Calculated properties

With PBE+D3, we obtain for CdI2-type silicon disulfide (P$\bar{3}$m1) (remark: doubtful: it includes the strain energy of another functional's geometry) an energy per atom referenced to the Ibam structure of 83.35 meV/atom.